η-Nb4Ni2C was studied in DFT-r2SCAN, where its states at the Fermi level equals 1.04 per eV per atom.

Mg3Pt2Ge2 (space group Pbcm, #57) was studied in DFT-r2SCAN, where its states at the Fermi level equals 0.22 per eV per atom.

Within DFT-r2SCAN, Sr2Cu2Ag (space group Immm) is found to have a states at the Fermi level of 0.40 per eV per atom.

WMn3Pt12 (space group P4/mmm, #123) was studied in DFT-r2SCAN, where its states at the Fermi level equals 0.69 per eV per atom.

HfZr4Cu (space group P4/mmm, #123) was studied in DFT-r2SCAN, where its states at the Fermi level equals 1.12 per eV per atom.

Within DFT-r2SCAN, La3Co2Ge2 (space group Immm, #71) is found to have a states at the Fermi level of 0.67 per eV per atom.

Within DFT-r2SCAN, Ag5InSn (space group P4/mmm, #123) is found to have a states at the Fermi level of 0.34 per eV per atom.

Within DFT-r2SCAN, Ca2Pd4GaSn3 (space group P-4m2, #115) is found to have a states at the Fermi level of 0.51 per eV per atom.

Ca3Mg2Ag (space group Cmmm, #65) was studied in DFT-r2SCAN, where its states at the Fermi level equals 0.82 per eV per atom.

CuAu (space group Imma, #74) was studied in DFT-r2SCAN, where its states at the Fermi level equals 0.26 per eV per atom.

CaSc5Ga6 (space group C2/m, #12) was studied in DFT-r2SCAN, where its states at the Fermi level equals 0.49 per eV per atom.

ScMg3Pt3 (space group Cmmm, #65) was studied in DFT-r2SCAN, where its states at the Fermi level equals 0.35 per eV per atom.

AgGaTe2 (space group R3m) was studied in r²SCAN+rVV10, where its states at the Fermi level equals 0.18 per eV per atom.

Mg2Ni3Sn2 (space group R3m, #160) was studied in DFT-r2SCAN, where its states at the Fermi level equals 0.49 per eV per atom.

Within DFT-r2SCAN, Hf11Ga10 (space group I4/mmm, #139) is found to have a states at the Fermi level of 0.46 per eV per atom.

Within DFT-r2SCAN, Y2Pd5Ga5 (space group Pmmm, #47) is found to have a states at the Fermi level of 0.47 per eV per atom.

CaY2Mg (space group P4mm) was studied in DFT-r2SCAN, where its states at the Fermi level equals 0.85 per eV per atom.

Zr2PdAl3 (space group R-3m, #166) was studied in DFT-r2SCAN, where its states at the Fermi level equals 0.51 per eV per atom.

Ce6CO5 (space group C2/m, #12) was studied in DFT-r2SCAN, where its states at the Fermi level equals 0.88 per eV per atom.

SrAu2GaGe (space group P4/nmm, #129) was studied in DFT-r2SCAN, where its states at the Fermi level equals 0.41 per eV per atom.

Within DFT-r2SCAN, Mg3TaRh4 (space group R-3m, #166) is found to have a states at the Fermi level of 0.26 per eV per atom.

VNi3Al2 (space group P4/mmm) was studied in DFT-r2SCAN, where its states at the Fermi level equals 0.51 per eV per atom.

Within DFT-r2SCAN, Nb2Mn3Co (space group R-3m, #166) is found to have a states at the Fermi level of 0.98 per eV per atom.

Within DFT-r2SCAN, Cr2PtN (space group Pmmn, #59) is found to have a states at the Fermi level of 0.37 per eV per atom.